DFT results

1. a-SiO2 with an OH site density of 4.1 sites/nm², MoO2Cl2 adsorbed on a full inhibitor layer of butyltrihydroxysilane (bound by Si(nBu)(OH)3 + H* → SiC4H11O2* + H2O; 2.8 per nm²), less one molecule per cell,, 1.45 nm² supercell: ωB97M-V//r²SCAN+rVV10 (remark: not checked against measurements; one patch of a glass that a learned potential made; the slab has a lower form) E_ads of the molecule (negative = bound) -1.05 eV
2. HfO2 in the amorphous state, one H2 molecule, at the bottleneck of one simulation cell, centered 1.46 Å from the nearest atom of the unperturbed glass, shortest guest–host contact H···O 1.70 Å: r²SCAN on r²SCAN+rVV10 geometries (remark: not checked against measurements; a learned potential made the glass; bonds of the glass change; for the intact gas, which may also react with the glass; the gas reacts beyond the saddle; a lower path may be missing) Ea for permeation (highest transition state on the easiest route through the glass vs. the free gas) 2.64 eV, diffusion energy barrier ΔE_diff (top of the easiest pathway through the glass, with the lowest-energy site as zero) 1.94 eV
3. a-InGaZnO4 model prepared by cooling at 3 K/ps, O atom (neighbours Ga at 1.96 Å (which has 4 O), Ga at 1.96 Å (4 O), Zn at 2.13 Å (5 O), In at 2.30 Å (6 O); 2.68 Å from the defect) at an O vacancy (charge +1; the missing O was bonded to 1 In, 1 Ga and 2 Zn; nearest metals In at 1.7 Å, Ga at 2.0 Å, Zn at 2.3 Å, Zn at 2.6 Å and Ga at 3.5 Å): HSE06 on r²SCAN geometries (remark: a learned potential made the glass; this form is never the stable one in HSE06) s-projected atomic spin population (PAW sphere) 0.004 electrons, l = 1 projected spin population in the atom's PAW augmentation sphere 0.037 electrons
4. elementary step cyclo[C(CH2CH2)CHCHCHCH]* → cyclo[C(CHCH2)CHCHCHCH]* + H* on the Ru(10-11) surface: rev-vdW-DF2 (remark: this method missed its lab check) barrier height from the adsorbed reactant to the transition state 0.27 eV
5. interstitial O at the Σ3 (111)[1-10] symmetric tilt grain boundary in bcc Mo, one O atom per 0.17 nm² of boundary, pulled along its normal at 0 K with the lateral lattice held, 30-site bicrystal 4.5 Å across at its narrowest with boundaries 14 Å apart, strain counted from the clean bicrystal's length, tension positive: RPBE (remark: not fully relaxed) σnn(ε = 10.5%) 10.7 GPa, σnn(ε = 12%) 11.5 GPa